Computed values

PBE0@PBE predicts that HfSi2N4 [P21/m] (on the lattice of GeSi2N4) has a theoretical band gap of 4.42 eV. DFT-LDA gives Sn2S3Se [Cm] (Cm order with 38% unlike pairs) a volume of 22.6 Å³/atom. r²SCAN predicts that Al<sub>3</sub>InO<sub>6</sub> [R3, no. 146] has a hole mass (harmonic mean over directions) of 2.117 m_e, a shear modulus (Hill average) of 123.9 GPa, a Young's modulus (Hill average) of 314.1 GPa, an elastic constant C11 of 432.8 GPa and an elastic constant C12 of 168.8 GPa. DFT-LDA predicts that Au5CuSn6 [P-3m1] has a formation energy of -0.20 eV/atom. GGA-PBEsol predicts that IrPd [P-3m1, no. 164] has a density of 17.27 g/cm³, a mean distance to the nearest neighbour of 2.699 Å, a lattice constant a of 2.727 Å, a lattice constant c of 17.84 Å and a mean distance from the Pd site to its 12 nearest neighbours of 2.745 Å. DFT-LDA gives delafossite copper indium oxide [R-3m, no. 166] a theoretical smallest direct gap of 0.682 eV. DFT-LDA predicts that CaCo<sub>2</sub>Mn<sub>2</sub>Zr [Imm2, no. 44] ((001) biaxial strain, ε = +1%) has a density of states within about 0.2 eV of the Fermi level of 1.141 states/eV per atom, a spin polarisation near the Fermi level of -3.51 % and a largest spin moment on one atom of 1.709 μB. vdW-DF-cx predicts that AlSi<sub>6</sub>SnZr<sub>10</sub> [P-31m, no. 162] has a formation energy of -0.74 eV/atom.